## underdense amorphous InGaZnO4 of density 5.53 g/cm³, O atom (bonded to 3 In and 1 Zn at 1.98 to 2.32 Å), quenched sample no. 4, free of defects
r2SCAN with semicore states results
remark: such values missed their lab check; a learned potential made the glass
¹⁷O quadrupole coupling C_Q (eQV_zz/h): -2.46 MHz